First-principles data

We ran rev-vdW-DF2 on COH adsorbed on the Al-terminated RuAl(100) surface and found that its shortest bond from adsorbate C to surface Al is 1.94 Å, its shortest bond from adsorbate C to surface Ru is 2.28 Å, its shortest bond from adsorbate O to surface Al is 1.98 Å, its C-O bond length within the adsorbate is 1.60 Å and its O-H bond length within the adsorbate is 0.98 Å.